Simulation summary

With optB88-vdW//rev-vdW-DF2, we obtain for CH₂CHCHCH₂(ads) → CH₂CHCHCH(ads) + H(ads) on the Ir(100) surface (remark: not checked against measurements) a reaction energy E_rxn, non-interacting separate adsorbates of -0.20 eV.
With rev-vdW-DF2, we obtain for the conversion of adsorbed CH₃CH₂OH to adsorbed CH₃CHOH plus adsorbed hydrogen on Rh(111) covered beforehand by 1.3 hfac per nm² (1.57 nm² cell, hfac: hexafluoroacetylacetonate) (remark: not checked against measurements) a reaction energy E_rxn, non-interacting separate adsorbates of 0.06 eV.